Computed values

crystal; symmetry; method; result
LiAgGa2S4; I-4; AMSET without the carriers' screening of phonons (r2SCAN's bands fitted to HSE06's, with spin-orbit coupling); "mobility of electrons at 600 K by AMSET 56 cm²/(V s); peak power factor with electrons at 600 K by AMSET 3.5 μW/(cm K²); Seebeck coefficient with 10¹⁹ electrons per cm³ at 600 K by AMSET -215 μV/K; peak figure of merit with electrons at 600 K for an assumed lattice 0.18; mobility of electrons at 600 K by AMSET along the second-best axis 56 cm²/(V s); rate at which polar phonons scatter electrons in the pure crystal at 600 K 103.6 per ps"
Mg2SiO4; Fd-3m; DFT-r2SCAN; "largest acousto-optic figure of merit for longitudinal sound 0.18 10⁻¹⁵ s³/kg; largest Brillouin figure n⁷p²/ρv 0 10⁻⁹ m² s/kg; change of the mean refractive index with pressure -0.67 10⁻³ per GPa; largest stress-optic coefficient 1.71 per TPa"
IrO2; P42/mnm; Ziman's formula (on r2SCAN's electron-phonon coupling, with PBEsol's spin-orbit correction); rise of the phonon-limited resistivity with temperature at 300 K in r2SCAN, with any correction for spin-orbit coupling 0.562 % per K
LaSnSbO6; P312; G0W0@r2SCAN (with r2SCAN's spin-orbit coupling added); "computed least direct gap by G0W0 with spin-orbit coupling 5.80 eV; computed excess of the least direct gap over the band gap by G0W0 with spin-orbit coupling 0.14 eV"